First-principles data

[r2SCAN] TiLuO3Cl (#12): theoretical density = 5.85 g cm⁻³, energy above the convex hull of competing phases = -9 meV per atom
[r2SCAN] Zn3Pt5 (#65): theoretical density = 16.75 g cm⁻³, energy above the convex hull of competing phases = 1 meV per atom, atomisation energy per atom = 4.60 eV per atom, electronic DOS g(EF) = 0.52 per eV per atom
[r2SCAN+rVV10] RbSiH3 (#160): theoretical density = 1.94 g cm⁻³, energy above the convex hull of competing phases = 79 meV per atom, atomisation energy per atom = 2.70 eV per atom
[r2SCAN] TiCrN2 (#166): theoretical density = 5.79 g cm⁻³, energy above the convex hull of competing phases = 29 meV per atom, atomisation energy per atom = 5.81 eV per atom, electronic DOS g(EF) = 0.25 per eV per atom
[r2SCAN] CuRhCa2H6 (#225): theoretical density = 4.40 g cm⁻³, atomisation energy per atom = 3.28 eV per atom, electronic DOS g(EF) = 0.194 per eV per atom
[r2SCAN+rVV10] Cu2LiRbBr4 (#23): theoretical density = 3.99 g cm⁻³, energy above the convex hull of competing phases = 39 meV per atom, atomisation energy per atom = 3.15 eV per atom
[r2SCAN] WNb (#67): theoretical density = 13.66 g cm⁻³, energy above the convex hull of competing phases = 27 meV per atom, atomisation energy per atom = 7.23 eV per atom, electronic DOS g(EF) = 0.60 per eV per atom
[r2SCAN] Zn3Na2As2Te (#186): theoretical density = 4.69 g cm⁻³, energy above the convex hull of competing phases = -2 meV per atom, atomisation energy per atom = 2.39 eV per atom
[r2SCAN] Nb2NaRbO6 (#160): theoretical density = 4.96 g cm⁻³, energy above the convex hull of competing phases = 37 meV per atom, atomisation energy per atom = 5.87 eV per atom
[r2SCAN] Al5NiSc (#123): theoretical density = 3.52 g cm⁻³, energy above the convex hull of competing phases = 11 meV per atom, atomisation energy per atom = 4.31 eV per atom, electronic DOS g(EF) = 0.29 per eV per atom
[r2SCAN+rVV10] IrOsAc2I (#187): theoretical density = 10.35 g cm⁻³, energy above the convex hull of competing phases = 150 meV per atom, atomisation energy per atom = 5.88 eV per atom, electronic DOS g(EF) = 0.96 per eV per atom
[r2SCAN+rVV10] BaMgH2F2 (Cmc21): theoretical density = 3.94 g cm⁻³, atomisation energy per atom = 4.02 eV per atom
[r2SCAN] AlMg2B4 (#71): theoretical density = 2.71 g cm⁻³, energy above the convex hull of competing phases = 153 meV per atom, atomisation energy per atom = 4.54 eV per atom, electronic DOS g(EF) = 0.14 per eV per atom
[r2SCAN] Ir2ScP2 (#164): theoretical density = 10.21 g cm⁻³, energy above the convex hull of competing phases = 67 meV per atom, atomisation energy per atom = 6.00 eV per atom, electronic DOS g(EF) = 0.44 per eV per atom
[r2SCAN+rVV10] K7Rb5Se6 (#38): theoretical density = 3.05 g cm⁻³, energy above the convex hull of competing phases = 58 meV per atom, atomisation energy per atom = 2.73 eV per atom
[r2SCAN] SrKGeF7 (#5): theoretical density = 3.56 g cm⁻³, energy above the convex hull of competing phases = 34 meV per atom, atomisation energy per atom = 4.55 eV per atom